1. single Ti adatom on the Al(100) surface: transition-state theory on RPBE with r²SCAN+rVV10's prefactor (remark: the same calculation in r2SCAN+rVV10 missed its lab check on barriers; functionals disagree on its spin; the prefactor is assumed, and may be tenfold off) rate per path of exchange with a surface atom (25 °C) 4.5e+09 s⁻¹, rate per path of exchange with a surface atom (100 °C) 1.8e+10 s⁻¹, rate per path of exchange with a surface atom (250 °C) 8.4e+10 s⁻¹, rate per path of exchange with a surface atom (400 °C) 2e+11 s⁻¹
2. single Ir adatom on the Mo(100) surface: transition-state theory on RPBE with PBEsol's prefactor (remark: the same calculation in r2SCAN+rVV10 missed its lab check on barriers; the search for paths was incomplete; a lower site may have been missed; a saddle lies slightly off the traced path; the program warned about an electronic state; the prefactor is assumed, and may be tenfold off) rate per path of exchange with a surface atom (25 °C) 8e-06 s⁻¹, rate per path of exchange with a surface atom (100 °C) 0.025 s⁻¹, rate per path of exchange with a surface atom (250 °C) 240 s⁻¹, rate per path of exchange with a surface atom (400 °C) 39000 s⁻¹
3. a single Hf adatom on Ni(100): transition-state theory on r²SCAN+rVV10 with RPBE's prefactor (remark: this method missed its lab check on barriers; the prefactor is assumed, and may be tenfold off) rate per path of exchange with a surface atom (25 °C) 1.1e-06 s⁻¹, rate per path of exchange with a surface atom (100 °C) 0.0050 s⁻¹, rate per path of exchange with a surface atom (250 °C) 74 s⁻¹, rate per path of exchange with a surface atom (400 °C) 15000 s⁻¹
4. single Cr adatom on the Ag(100) surface: transition-state theory on RPBE with r²SCAN+rVV10's prefactor (remark: the same calculation in r2SCAN+rVV10 missed its lab check on barriers; the prefactor is assumed, and may be tenfold off) rate per path of exchange with a surface atom (25 °C) 250000 s⁻¹, rate per path of exchange with a surface atom (100 °C) 6.8e+06 s⁻¹, rate per path of exchange with a surface atom (250 °C) 2.9e+08 s⁻¹, rate per path of exchange with a surface atom (400 °C) 2.4e+09 s⁻¹
5. single W adatom on the Cu(100) surface alloy with 25 at.% Pd in the outermost layer: transition-state theory on PBEsol with r²SCAN+rVV10's prefactor (remark: not checked against measurements; functionals disagree on its spin; the added element's arrangement is assumed; the prefactor is assumed, and may be tenfold off) rate per path of exchange with a surface atom (25 °C) 3.3e+06 s⁻¹, rate per path of exchange with a surface atom (100 °C) 5.1e+07 s⁻¹, rate per path of exchange with a surface atom (250 °C) 1.2e+09 s⁻¹, rate per path of exchange with a surface atom (400 °C) 6.8e+09 s⁻¹